DFT results

SnTiCa2O6 [P4/mmm, no. 123] was studied in DFT-PBE, where its atomic volume equals 12.6 Å³ per atom. Sn6V6Ta [P6/mmm, no. 191] was studied in DFT-PBE, where its enthalpy of formation equals -0.04 eV per atom. Cd2SSe [P3m1, no. 156] was studied in PBEsol+U, where its atomic volume equals 26.5 Å³ per atom. Within PBE+D3, wurtzite AlP [P63mc, no. 186] is found to have a lowest optical-branch frequency at the BZ center (negative for an imaginary mode) of 101.7 cm⁻¹ and a mean electronic dielectric constant ε_∞ of 8.158. When AlP (cubic, F-43m) is measured, the electronic permittivity is 7.4.